Simulation summary

Crystal & Method & Specific grain boundary resistance [fΩ m²] \\
\hline
ruthenium (10-15) grain boundary co-doped with oxygen (interstitial site 1), carbon (loose substitutional site) and sulfur (tight substitutional site) & r2SCAN (our DFT code, on a learned potential's structure) & 0.934 \\
Ru (20-23) grain boundary with O segregated to interstitial sites 1 and 2 & LDA (CP2K, on a learned potential's structure) & 0.964 \\
Σ3(112) iridium grain boundary with phosphorus segregated to interstitial site 1 & LDA (CP2K, unrelaxed, basis: double-ζ polarised, transmission mesh ang: 130) & 0.631 \\
W Σ13(510) GB with interstitial B (site 1) and substitutional P (expanded site) & LDA (CP2K, on a learned potential's structure) & 1.025 \\
Cu Σ9(221) GB + O_i (site 2, 2× cell) & r2SCAN (CP2K, on a learned potential's structure, mesh ang: 28, transmission mesh ang: 130) & 0.542 \\
Σ = 3 (111) boundary in copper with the atom at its spacious site removed and the atom at its crowded site replaced by sulfur (3-fold cell) & LDA (SIESTA, on a learned potential's structure, single-ζ) & 0.919 \\
Ru (21-30) GB + C interstitial (site #2) & LDA (CP2K, on a learned potential's structure, grid ry: 600, mesh ang: 28, transmission mesh ang: 130) & 0.697 \\
Mo Σ11(113) grain boundary & LDA (SIESTA, unrelaxed, basis: single-ζ polarised, mesh ang: 28, transmission mesh ang: 130) & 0.766 \\